Calculated properties

Formula, Case, Functional, Result
gaseous [In(OiPr)]2, -, PBE0-D3(BJ), permanent dipole moment 0.00 D; highest occupied molecular orbital (HOMO) energy -5.68 eV; theoretical HOMO–LUMO gap 4.68 eV; zero-point vibrational energy (ZPVE) 512.2 kJ mol⁻¹; S°_298 517 J/(mol K); harmonic wavenumber of the strongest infrared band 1163 cm⁻¹
gaseous LaCl3(SMe2), -, PBE0-D3(BJ), permanent dipole moment 3.04 D; highest occupied molecular orbital (HOMO) energy -8.18 eV; theoretical HOMO–LUMO gap 6.83 eV; zero-point vibrational energy (ZPVE) 209.8 kJ mol⁻¹; S°_298 486 J/(mol K); harmonic wavenumber of the strongest infrared band 309 cm⁻¹
gaseous MoHCp(CO)3, -, ωB97X-D3(BJ), total dipole moment 3.69 D
neutral Kr atom interacting with a neutral Re atom in vacuum, "lowest electronic state found, positive if the Re end is positive", scalar-relativistic r²SCAN, electric dipole moment at an internuclear distance of 2.4 Å -3.16 D; electric dipole moment at an internuclear distance of 2.6 Å -2.66 D; electric dipole moment at an internuclear distance of 2.8 Å -2.14 D; electric dipole moment at an internuclear distance of 3 Å -1.66 D; electric dipole moment at an internuclear distance of 3.25 Å -1.16 D; electric dipole moment at an internuclear distance of 3.5 Å -0.76 D
gaseous [SrH2]2, -, PBE0-D3(BJ), permanent dipole moment 11.11 D; highest occupied molecular orbital (HOMO) energy -4.82 eV; theoretical HOMO–LUMO gap 3.05 eV; zero-point vibrational energy (ZPVE) 49.3 kJ mol⁻¹; S°_298 311 J/(mol K); harmonic wavenumber of the strongest infrared band 1020 cm⁻¹
gaseous Bi(OMe)3, name: trimethoxobismuth, ωB97M-V without VV10//ωB97X-D3(BJ), permanent dipole moment 0.60 D
gaseous VOCl2, name: dichlorooxovanadium, ωB97M-V without VV10//ωB97X-D3(BJ), permanent dipole moment 0.19 D
gaseous ZrI4, name: zirconium tetraiodide, ωB97M-V without VV10//ωB97X-D3(BJ), permanent dipole moment 0.00 D
gaseous W(OMe)5, -, PBE0-D3(BJ), permanent dipole moment 1.21 D; highest occupied molecular orbital (HOMO) energy -4.72 eV; theoretical HOMO–LUMO gap 3.36 eV; zero-point vibrational energy (ZPVE) 550.2 kJ mol⁻¹; S°_298 581 J/(mol K); harmonic wavenumber of the strongest infrared band 1103 cm⁻¹
neutral O atom interacting with a neutral Sr atom in vacuum, "lowest electronic state found, positive if the Sr end is positive", scalar-relativistic r²SCAN, electric dipole moment at an internuclear distance of 1.6 Å 5.63 D
gaseous Hf(OOSi(OSiH3)3)CpCl2, -, ωB97X-D3(BJ), total dipole moment 3.44 D
gaseous Nb(acac)(OMe)3Cl, "from the crystal with space group Pbca, 8 formula units per primitive cell", rev-vdW-DF2, permanent dipole moment 4.23 D; mean Nb-Cl bond length 2.431 Å; mean Nb-O bond length 1.982 Å
gaseous C8H5F15Si (SMILES CC[Si](C(F)(F)C(F)(F)F)(C(F)(F)C(F)(F)F)C(F)(F)C(F)(F)F), "from the crystal with space group P212121, 4 formula units per primitive cell", rev-vdW-DF2, permanent dipole moment 3.01 D; mean Si-C bond length 1.933 Å
gaseous TiBr(OMe)3, -, PBE0-D3(BJ), permanent dipole moment 4.06 D; highest occupied molecular orbital (HOMO) energy -7.65 eV; theoretical HOMO–LUMO gap 6.36 eV; zero-point vibrational energy (ZPVE) 331.6 kJ mol⁻¹; S°_298 491 J/(mol K); harmonic wavenumber of the strongest infrared band 1192 cm⁻¹
gaseous Al(hfac)(CH3)2, hfac: hexafluoroacetylacetonate, PBE0-D3(BJ), total dipole moment 1.20 D; highest occupied molecular orbital energy -7.49 eV; theoretical HOMO-LUMO gap 4.07 eV; zero-point vibrational energy (ZPVE) 366.5 kJ mol⁻¹; absolute entropy at 298 K and standard pressure 557 J/(mol K)
gaseous SbMe2(NHMe), -, PBE0-D3(BJ), permanent dipole moment 0.89 D; highest occupied molecular orbital (HOMO) energy -6.37 eV; theoretical HOMO–LUMO gap 6.09 eV; zero-point vibrational energy (ZPVE) 331.2 kJ mol⁻¹; S°_298 395 J/(mol K); harmonic wavenumber of the strongest infrared band 2987 cm⁻¹
gaseous ZrF4, "from the crystal with space group P42/m, 8 formula units per primitive cell", rev-vdW-DF2, permanent dipole moment 0.00 D; lowest harmonic wavenumber 159 cm⁻¹
gaseous W(O)HCl3, -, PBE0-D3(BJ), permanent dipole moment 0.76 D; highest occupied molecular orbital (HOMO) energy -8.77 eV; theoretical HOMO–LUMO gap 4.42 eV; zero-point vibrational energy (ZPVE) 40.6 kJ mol⁻¹; S°_298 369 J/(mol K); harmonic wavenumber of the strongest infrared band 392 cm⁻¹
gaseous TiCl3(OMe), name: trichloro(methoxo)titanium, ωB97M-V without VV10//ωB97X-D3(BJ), permanent dipole moment 3.76 D
neutral Ar atom interacting with a neutral Zn atom in vacuum, "lowest electronic state found, positive if the Zn end is positive", scalar-relativistic r²SCAN, electric dipole moment at an internuclear distance of 0.2 Å 0.38 D; electric dipole moment at an internuclear distance of 0.25 Å -5.03 D; electric dipole moment at an internuclear distance of 0.3 Å -5.13 D; electric dipole moment at an internuclear distance of 0.35 Å -5.38 D; electric dipole moment at an internuclear distance of 0.4 Å -3.72 D; electric dipole moment at an internuclear distance of 0.45 Å -3.57 D
gaseous BCl2(NEtMe), name: dichloro(ethylmethylamino)borane, ωB97M-V without VV10//ωB97X-D3(BJ), permanent dipole moment 3.17 D
neutral Ne atom interacting with a neutral Te atom in vacuum, "lowest electronic state found, positive if the Te end is positive", scalar-relativistic r²SCAN, electric dipole moment at an internuclear distance of 0.2 Å 1.60 D; electric dipole moment at an internuclear distance of 0.25 Å 3.27 D; electric dipole moment at an internuclear distance of 0.3 Å 1.18 D; electric dipole moment at an internuclear distance of 0.35 Å 1.94 D; electric dipole moment at an internuclear distance of 0.4 Å 1.65 D; electric dipole moment at an internuclear distance of 0.45 Å 2.09 D
neutral Co atom interacting with a neutral Tc atom in vacuum, "lowest electronic state found, positive if the Tc end is positive", scalar-relativistic r²SCAN, electric dipole moment at an internuclear distance of 1.2 Å 0.92 D; electric dipole moment at an internuclear distance of 1.3 Å 1.11 D; electric dipole moment at an internuclear distance of 1.4 Å 1.14 D; electric dipole moment at an internuclear distance of 1.5 Å 1.66 D; electric dipole moment at an internuclear distance of 1.6 Å 1.41 D; electric dipole moment at an internuclear distance of 1.8 Å 0.90 D
gaseous SiMe2(NH2), name: amidodimethylsilicon, ωB97M-V without VV10//ωB97X-D3(BJ), permanent dipole moment 0.73 D